Computed values

| compound | case | theory | remark | result |
|---|---|---|---|---|
| displacement of 2 H₂O from aqueous [Ni(C₂O₄)(H₂O)₄] by C₂O₄²⁻ to form [Ni(C₂O₄)₂(H₂O)₂]²⁻ | ligand, in any protonation state: oxalate | PBE0-D3(BJ)/SMD//B3LYP-D4 with 12 explicit outer waters | the same calculation in ωB97M-V/SMD missed its lab check; the method's mean absolute error on like measurements is 2.2 log units | log10 of the association constant at 25 °C 4.9 |
| [In(H₂O)₆]³⁺(aq) + C₇H₄O₃²⁻(aq) ⇌ [In(C₇H₅O₃)(OH)(H₂O)₄]⁺(aq) + H₂O | ligand, in any protonation state: salicylate | r2SCAN-D4/SMD//B3LYP-D4 with 12 explicit outer waters | the same calculation in ωB97M-V/SMD missed its lab check; the method's mean absolute error on like measurements is 1.9 log units | log10 of the association constant at 25 °C 15.4 |
| reaction of [Ru(NH₂OH)₂(H₂O)₄]³⁺ with NH₂OH in water to yield [Ru(NH₂OH)₃(H₂O)₃]³⁺ and H₂O | ligand, in any protonation state: hydroxylamine | r2SCAN-D4/SMD//B3LYP-D4 with no outer waters | the same calculation in ωB97M-V/SMD missed its lab check; the method's mean absolute error on like measurements is 8.8 log units | log10 of the association constant at 25 °C 10.4 |
| replacement of H₂O in [HfCl₄(H₂O)₂] by Cl⁻ to form [HfCl₅(H₂O)]⁻ in aqueous solution | - | ωB97M-V/SMD//B3LYP-D4 with 12 explicit outer waters | this method missed its lab check; the method's mean absolute error on like measurements is 1.8 log units | log10 of the association constant at 25 °C -4.0; ΔG°_rxn(25 °C) 22.7 kJ mol⁻¹ |
| complexation equilibrium [Ca(H₂O)₈]²⁺ + C₂O₄²⁻ ⇌ [Ca(C₂O₄)(H₂O)₆] + 2 H₂O in water | ligand, in any protonation state: oxalate | PBE0-D3(BJ)/SMD//B3LYP-D4 with 12 explicit outer waters | the same calculation in ωB97M-V/SMD missed its lab check; the method's mean absolute error on like measurements is 2.2 log units | log10 of the association constant at 25 °C 5.9 |
| aqueous ligand exchange [RuF(H₂O)₅]²⁺ + F⁻ → [RuF₂(H₂O)₄]⁺ + H₂O | - | PBE0-D3(BJ)/SMD//B3LYP-D4 with 12 explicit outer waters | the same calculation in ωB97M-V/SMD missed its lab check; the method's mean absolute error on like measurements is 2.2 log units | log10 of the association constant at 25 °C 1.4 |
| ligand substitution [Zn(NO₃)(H₂O)₅]⁺ + NO₃⁻ → [Zn(NO₃)₂(H₂O)₄] + H₂O in aqueous solution | ligand, in any protonation state: nitrate | PBE0-D3(BJ)/SMD//B3LYP-D4 with no outer waters | the same calculation in ωB97M-V/SMD missed its lab check; the method's mean absolute error on like measurements is 8.8 log units | log10 of the association constant at 25 °C 1.0 |
| reaction of [Fe(H₂O)₆]³⁺ with H₂NSO₃⁻ in water to give [Fe(H₂NSO₃)(H₂O)₅]²⁺ and H₂O | ligand, in any protonation state: sulfamate | ωB97M-V/SMD//B3LYP-D4 with no outer waters | this method missed its lab check; the method's mean absolute error on like measurements is 8.1 log units | log10 of the association constant at 25 °C 5.2; ΔG°_rxn(25 °C) -29.4 kJ mol⁻¹ |
| reaction of [Al(H₂O)₆]³⁺ with CHO₂⁻ in water to give [Al(CHO₂)(H₂O)₅]²⁺ and H₂O | ligand, in any protonation state: formate | ωB97M-V/SMD//B3LYP-D4 with 12 explicit outer waters plus a DLPNO-CCSD(T) correction found without them | the same calculation in ωB97M-V/SMD missed its lab check; the method's mean absolute error on like measurements is 2.3 log units | log10 of the association constant at 25 °C 1.9 |
| ligand substitution [Au(H₂O)₂]⁺ + C₂H₃O₂⁻ → [Au(C₂H₃O₂)(H₂O)] + H₂O in aqueous solution | ligand, in any protonation state: acetate | r2SCAN-D4/SMD//B3LYP-D4 with 12 explicit outer waters | the same calculation in ωB97M-V/SMD missed its lab check; the method's mean absolute error on like measurements is 1.9 log units | log10 of the association constant at 25 °C 4.4 |
| reaction of [Ga(NH₃)₄(H₂O)₂]³⁺ with NH₃ in water to yield [Ga(NH₃)₅(H₂O)]³⁺ and H₂O | - | r2SCAN-D4/SMD//B3LYP-D4 with no outer waters | the same calculation in ωB97M-V/SMD missed its lab check; the method's mean absolute error on like measurements is 8.8 log units | log10 of the association constant at 25 °C 5.4 |
| [Ga(H₂O)₆]³⁺(aq) + I⁻(aq) ⇌ [GaI(H₂O)₅]²⁺(aq) + H₂O | - | PBE0-D3(BJ)/SMD//B3LYP-D4 with 12 explicit outer waters | the same calculation in ωB97M-V/SMD missed its lab check; the method's mean absolute error on like measurements is 2.2 log units | log10 of the association constant at 25 °C -6.2 |
| reaction [Fe(H₂O)₆]²⁺ + C₆H₅O₇³⁻ ⇌ [Fe(C₆H₅O₇)(H₂O)₃]⁻ + 3 H₂O in aqueous solution | ligand, in any protonation state: citrate | r2SCAN-D4/SMD//B3LYP-D4 with 12 explicit outer waters | the same calculation in ωB97M-V/SMD missed its lab check; the method's mean absolute error on like measurements is 1.9 log units | log10 of the association constant at 25 °C 13.1 |
| reaction of [Fe(H₂O)₆]³⁺ with C₃H₆NO₂⁻ in water to give [Fe(C₃H₇NO₂)(OH)(H₂O)₄]²⁺ and H₂O | ligand, in any protonation state: β-alaninate | LC-ωPBE-D3(BJ)/SMD//B3LYP-D4 with no outer waters | the same calculation in ωB97M-V/SMD missed its lab check; the method's mean absolute error on like measurements is 8.8 log units | log10 of the association constant at 25 °C 26.5 |
| aqueous complexation reaction [Ru(NH₃)₃(H₂O)₃]2+ + NH₃ = [Ru(NH₃)₄(H₂O)₂]2+ + H₂O | - | ωB97M-V/SMD//B3LYP-D4 with 12 explicit outer waters plus a DLPNO-CCSD(T) correction found without them | the same calculation in ωB97M-V/SMD missed its lab check; the method's mean absolute error on like measurements is 2.3 log units | log10 of the association constant at 25 °C 6.4 |
| formation of [Fe(CN)(H₂O)₅]⁺ from [Fe(H₂O)₆]²⁺ and CN⁻ with release of H₂O in aqueous solution | ligand, in any protonation state: cyanide | PBE0-D3(BJ)/SMD//B3LYP-D4 with 12 explicit outer waters | the same calculation in ωB97M-V/SMD missed its lab check; the method's mean absolute error on like measurements is 2.2 log units | log10 of the association constant at 25 °C 5.9 |
| aqueous ligand substitution [BiCl₄(H₂O)₂]⁻ + Cl⁻ → [BiCl₅(H₂O)]²⁻ + H₂O | - | ωB97M-V/SMD//B3LYP-D4 with no outer waters | this method missed its lab check; the method's mean absolute error on like measurements is 8.1 log units | log10 of the association constant at 25 °C 4.9; ΔG°_rxn(25 °C) -27.9 kJ mol⁻¹ |
| the aqueous equilibrium [Ni(H2O)6]²⁺ + C3H2O4²⁻ ⇌ [Ni(C3H2O4)(H2O)4] + 2 H2O | ligand, in any protonation state: malonate | PBE0-D3(BJ)/SMD//B3LYP-D4 with 12 explicit outer waters | the same calculation in ωB97M-V/SMD missed its lab check; the method's mean absolute error on like measurements is 2.2 log units | log10 of the association constant at 25 °C 7.7 |
| reaction [Ag(H₂O)₅]⁺ + Cl⁻ ⇌ [AgCl(H₂O)₂] + 3 H₂O in aqueous solution | - | PBE0-D3(BJ)/SMD//B3LYP-D4 with no outer waters | the same calculation in ωB97M-V/SMD missed its lab check; the method's mean absolute error on like measurements is 8.8 log units; a structure keeps a stray imaginary mode | log10 of the association constant at 25 °C 14.3 |
| addition of one C₄H₄NO₂⁻ ligand to [Cu(H₂O)₄]⁺ in water to form neutral [Cu(C₄H₄NO₂)(H₂O)] with loss of 3 H₂O | ligand, in any protonation state: succinimidate | PBE0-D3(BJ)/SMD//B3LYP-D4 with 12 explicit outer waters | the same calculation in ωB97M-V/SMD missed its lab check; the method's mean absolute error on like measurements is 2.2 log units; a structure keeps a stray imaginary mode | log10 of the association constant at 25 °C 10.6 |
| the aqueous equilibrium [Pd(H2O)4]²⁺ + C3H4N2 ⇌ [Pd(C3H4N2)(H2O)3]²⁺ + H2O | ligand, in any protonation state: imidazole | r2SCAN-D4/SMD//B3LYP-D4 with 12 explicit outer waters | the same calculation in ωB97M-V/SMD missed its lab check; the method's mean absolute error on like measurements is 1.9 log units; a structure keeps a stray imaginary mode | log10 of the association constant at 25 °C 11.8 |
| reaction of [Ga(H₂O)₆]³⁺ with CH₃O₃S⁻ in water to give [Ga(CH₃O₃S)(H₂O)₅]²⁺ and H₂O | ligand, in any protonation state: methanesulfonate | PBE0-D3(BJ)/SMD//B3LYP-D4 with 12 explicit outer waters | the same calculation in ωB97M-V/SMD missed its lab check; the method's mean absolute error on like measurements is 2.2 log units | log10 of the association constant at 25 °C 1.0 |
| formation of [Co(C₃H₄N₂)(OH)(H₂O)₄]⁺ from [Co(H₂O)₆]²⁺ and C₃H₃N₂⁻ with release of H₂O in aqueous solution | ligand, in any protonation state: pyrazole | ωB97M-V/SMD//B3LYP-D4 with no outer waters | this method missed its lab check; the method's mean absolute error on like measurements is 8.1 log units | log10 of the association constant at 25 °C 12.6; ΔG°_rxn(25 °C) -71.6 kJ mol⁻¹ |
| aqueous equilibrium [Au(S2O3)(H2O)]⁻ + S2O3²⁻ ⇌ [Au(S2O3)2]³⁻ + H2O | ligand, in any protonation state: thiosulfate | PBE0-D3(BJ)/SMD//B3LYP-D4 with 12 explicit outer waters | the same calculation in ωB97M-V/SMD missed its lab check; the method's mean absolute error on like measurements is 2.2 log units | log10 of the association constant at 25 °C 11.4 |
| aqueous-phase ligand substitution [Hg(H₂O)₆]²⁺ + C₆H₄N₃⁻ → [Hg(C₆H₅N₃)(OH)(H₂O)₂]⁺ + 3 H₂O | ligand, in any protonation state: benzotriazole | ωB97M-V/C-PCM//B3LYP-D4 with no outer waters | the same calculation in ωB97M-V/SMD missed its lab check | log10 of the association constant at 25 °C 18.7 |
| reaction of [Ru(H₂O)₆]³⁺ with C₂H₃N₃ in water to yield [Ru(C₂H₃N₃)(H₂O)₅]³⁺ and H₂O | ligand, in any protonation state: 1,2,3-triazole | PBE0-D3(BJ)/SMD//B3LYP-D4 with 12 explicit outer waters | the same calculation in ωB97M-V/SMD missed its lab check; the method's mean absolute error on like measurements is 2.2 log units | log10 of the association constant at 25 °C 7.6 |
| [HfF(H₂O)₇]³⁺(aq) + F⁻(aq) ⇌ [HfF₂(H₂O)₆]²⁺(aq) + H₂O | - | ωB97M-V/SMD//B3LYP-D4 with 12 explicit outer waters | this method missed its lab check; the method's mean absolute error on like measurements is 1.8 log units | log10 of the association constant at 25 °C 5.4; ΔG°_rxn(25 °C) -31.0 kJ mol⁻¹ |
| aqueous equilibrium [Co(H2O)6]²⁺ + C2H4O7P2⁴⁻ ⇌ [Co(C2H4O7P2)(H2O)4]²⁻ + 2 H2O | ligand, in any protonation state: 1-hydroxyethane-1,1-diphosphonate | r2SCAN-D4/SMD//B3LYP-D4 with 12 explicit outer waters | the same calculation in ωB97M-V/SMD missed its lab check; the method's mean absolute error on like measurements is 1.9 log units | log10 of the association constant at 25 °C 16.7 |
| the aqueous equilibrium [Cr(H2O)6]³⁺ + C2H2N3⁻ ⇌ [Cr(C2H3N3)(OH)(H2O)4]²⁺ + H2O | ligand, in any protonation state: 1,2,4-triazole | PBE0-D3(BJ)/SMD//B3LYP-D4 with no outer waters | the same calculation in ωB97M-V/SMD missed its lab check; the method's mean absolute error on like measurements is 8.8 log units | log10 of the association constant at 25 °C 22.5 |
| aqueous equilibrium [HfF5(H2O)2]⁻ + F⁻ ⇌ [HfF6]²⁻ + 2 H2O | - | LC-ωPBE-D3(BJ)/SMD//B3LYP-D4 with no outer waters | the same calculation in ωB97M-V/SMD missed its lab check; the method's mean absolute error on like measurements is 8.8 log units | log10 of the association constant at 25 °C 20.8 |
| the aqueous equilibrium [Bi(H2O)8]³⁺ + HO2⁻ ⇌ [Bi(H2O2)(OH)(H2O)4]²⁺ + 3 H2O | ligand, in any protonation state: peroxide | PBE0-D3(BJ)/SMD//B3LYP-D4 with no outer waters | the same calculation in ωB97M-V/SMD missed its lab check; the method's mean absolute error on like measurements is 8.8 log units | log10 of the association constant at 25 °C 18.5 |
| aqueous equilibrium [Al(H2O)6]³⁺ + P2O7⁴⁻ ⇌ [Al(HP2O7)(OH)(H2O)3]⁻ + 2 H2O | ligand, in any protonation state: pyrophosphate | PBE0-D3(BJ)/SMD//B3LYP-D4 with 12 explicit outer waters | the same calculation in ωB97M-V/SMD missed its lab check; the method's mean absolute error on like measurements is 2.2 log units | log10 of the association constant at 25 °C 17.0 |